## an N vacancy near the interface of Al2O3 on Al0.25Ga0.75N(0001), 1.5 Å into the Al0.25Ga0.75N from interface 1, the Ga face, (0001), of Al0.25Ga0.75N against Al2O3
HSE06 results
remark: one site in one model; one charge is only metastable; the defect moves or rebonds away from this site; this method missed its lab check
ε(+1/0) − E_VBM, Al0.25Ga0.75N: 4.17 eV
ε(+1/-1) − E_VBM, Al0.25Ga0.75N: 3.75 eV

## Ga on Si's site near the interface of SiO2 on the polar faces of Al0.25Ga0.75N, 1.8 Å into the amorphous SiO2 from interface 1, the metal face, (0001), of Al0.25Ga0.75N against SiO2, at a site bonded to 4 O
TASK results
remark: one site in one model; the same calculation in HSE06 missed its lab check
ε(0/-1) − E_VBM, Al0.25Ga0.75N: 0.33 eV